Calculated properties

| Compound | Space group | Method | Real part of the dielectric function at 633 nm | Imaginary part of the dielectric function at 633 nm |
|---|---|---|---|---|
| GaLa2Pd6 | P-3m1, #164 | DFT-r2SCAN | 6.6 | 21 |
| Au | R-3m, #166 | DFT-r2SCAN | -9.7 | 1.4 |
| HfIr6Ga5 | Immm | DFT-r2SCAN | 4.8 | 16 |
| Ca6Ir7Al16 | Fm-3m | DFT-r2SCAN | -4.1 | 16 |